Si-Si bond cleavage in Si(SiH3)2(OH)-SiH3 (a cluster model of silicon) by HF2⁻ in aqueous solution, no further explicit waters, etchant at 1 mol/L, associative path by ωB97M-V/SMD//B3LYP-D4 (remark: this method missed its lab check; with so few waters the separated reactants lie too high, so the etchant seems too reactive) -> electronic energy of the reactant complex relative to the separated reactants -34.1 kJ/mol, electronic energy of the first transition state relative to the separated reactants (Si-F forms and H transfer) 8.2 kJ/mol, electronic energy of the intermediate relative to the separated reactants (adduct) -25.3 kJ/mol, electronic energy of the second transition state relative to the separated reactants (Si-Si breaks and 2 H transfers) 22.1 kJ/mol, electronic energy of the product complex relative to the separated reactants -154.4 kJ/mol
reaction Ru(CH3NC(CH3)NCH2)(Me-amd)* → Ru(Me-amd)* + CH3NC(CH3)NCH2* on Ru/Si-terminated CsCl-type RuSi(110), Me-amd: N,N'-dimethylacetamidinate by r2SCAN+rVV10//rev-vdW-DF2 (remark: this method puts whole depositions too far uphill) -> reaction energy (each species adsorbed separately) 0.55 eV
Si adatom on LuSi(001) (CrB-type, Lu/Si-terminated), ideal bulk-truncated surface by GGA-PBEsol (remark: not checked against measurements; this ideal face wouldn't be stable in equilibrium) -> effective formation energy (against the bulk, stoichiometric crystal at 300 °C) -0.25 eV
fluorine-terminated (0001) surface of α-quartz SiO2 (9.7 F atoms per nm²), etch step (*O)2SiF2 + HCl(g) → (*O)SiClF2 + *OH (HCl breaking the Si-O back bond), simulation box with 1.44 nm² in-plane area by r2SCAN+rVV10 -> Si-Cl distance at the transition state (a bond that the reaction forms) 2.34 Å, O-H distance at the transition state (a bond that the reaction forms) 1.09 Å, Cl-H distance at the transition state (a bond that the reaction breaks) 1.71 Å, Si-O distance at the transition state (a bond that the reaction breaks) 1.77 Å
In-doped zinc-blende Al0.75Sc0.25N (8.33% of cations replaced), stress-free, Al32Sc12In4N48 SQS supercell, one configuration by r2SCAN+rVV10 -> volume per cation site 23.37 Å³
amorphous In-Ga-Zn oxide (In:Ga:Zn = 10:1:1), O atom (neighbours In at 2.01 Å (which has 5 O), Ga at 2.04 Å (5 O), In at 2.12 Å (6 O), In at 2.20 Å (5 O)), defect-free, quenched sample 3, 1 eV broadening, energy scale calibrated to ZnO's measured peak by LAK with a full core hole on r2SCAN geometries (remark: not checked against measurements; a learned potential made the glass) -> peak cross-section of the O K-edge absorption (1st of 2 peaks) 0.79 Mb, peak cross-section of the O K-edge absorption (2nd of 2 peaks) 0.89 Mb
CF2I⁺ formation from an isolated CF2ICF2I molecule (e⁻ + CF2ICF2I → CF2I + CF2I⁺ + 2e⁻), parent molecule: tetrafluoro-1,2-diiodoethane by ωB97M-V//ωB97X-D3(BJ) -> thermochemical threshold energy at 0 K 11.72 eV
Ce:ZrO2 in the antipolar Pbca phase, 6.25 cation% Ce, in-plane lattice fixed to the polar phase's (111) plane at -2% biaxial strain, most stable orientation of this phase, one Zr30Ce2O64 special quasirandom structure by r2SCAN+rVV10 -> volume per cation site 33.41 Å³, mean in-plane stress (positive if tensile) -7.6 GPa
a free-standing (100) film of 3 cation layers cut from θ (C2/m) Al2O3, indexed on a 11.8 × 2.9 × 5.6 Å cell, bare by r2SCAN+rVV10 (remark: not checked against measurements) -> effective coordination number in cation layer 1 (counted from the face with the higher vacuum level) 4.2, effective coordination number in cation layer 2 (counted from the face with the higher vacuum level) 4.9, effective coordination number in cation layer 3 (counted from the face with the higher vacuum level) 4.5
Li8Pb3 in R-3m, r2SCAN structure by GGA-PBEsol -> ballistic conductance per area (across the (0001) plane) 0.227 ×10¹⁵ S/m², ballistic conductance per area (across the (10-10) plane) 0.363 ×10¹⁵ S/m², ballistic conductance per area (across the (11-20) plane) 0.359 ×10¹⁵ S/m², ballistic conductance per area (across the (10-11) plane) 0.358 ×10¹⁵ S/m²
indium gallium zinc oxide in R3m, No. 160, Pt_Ga center by HSE06 (remark: not converged with the cell's size; spin-orbit coupling matters here, and is left out; less sure for a partly filled d or f shell; a charge may not be stable; the host's gap may be too narrow) -> transition level above valence band (+2/+1) 0.02 eV, transition level below conduction band (+2/+1) 3.01 eV
the reaction AlH3* → AlH2* + H* on Cu(111) by rev-vdW-DF2 -> Al-H distance in the transition state (breaking bond) 1.95 Å, magnitude of the transition state's imaginary frequency (rigid slab) 106 cm-1, net Bader charge on the adsorbate in the transition state 0.29 e, zero-point correction to the forward barrier -0.05 eV
Rh(CH2CHCH2)(CO)2* dissociation into Rh(CH2CHCH2)(CO)* and CO* on Rh(111) by harmonic transition-state theory on optB88-vdW//rev-vdW-DF2 (remark: the same calculation in rev-vdW-DF2 missed its lab check on barriers) -> log10 of the forward rate constant in s⁻¹ (200 °C) 10.6, log10 of the forward rate constant in s⁻¹ (300 °C) 11.1, log10 of the forward rate constant in s⁻¹ (400 °C) 11.4, log10 of the backward rate constant in s⁻¹ (300 °C, per site at unit coverages) 10.0, log10 of the reaction probability per collision from the gas (300 °C) 0.0
the asymmetric 75° grain boundary (1 -4 2)/(-1 0 6) in L10 TiAl by LAK + Landauer transport (remark: the same calculation in r2SCAN missed its lab check on pure metals' clean boundaries; a form of nearly equal energy has another resistance; without spin, though a magnetic state lies lower) -> specific resistance 2.35 fΩ m², mean electron reflection probability (incident from the (1 -4 2) grain) 67.3 %, mean electron reflection probability (incident from the (-1 0 6) grain) 62.7 %, Landauer conductance per area 0.2763 ×10¹⁵ S/m²
fluorinated monoclinic HfO2(-111), with 18.3 F per nm², surface Hf atom (bonded to 4 F and 4 O; 2.3 Å below the adsorbate-free surface's top heavy atom) beside intact adsorbed MeOH, coverage 0.76 per nm² by PBEsol ΔSCF on r2SCAN+rVV10 geometries (remark: its lab check passed, but had no case like this; the surface is metastable, as it has a lower form; a bond of the surface opens; less sure for a transition metal in a compound) -> core-level Hf 4f7/2 binding-energy shift (relative to the substrate's own line) 1.03 eV
4H-silicon carbide, H_i–H_i center, lowest-energy configuration for each charge state by r²SCAN (remark: the pair may not be bound; not checked against measurements) -> transition level above valence band (0/-2) 2.33 eV, pressure coefficient of the transition level's height above the valence band (0/-2) 3 meV/GPa, pressure coefficient of the transition level's depth below the conduction band (0/-2) -1 meV/GPa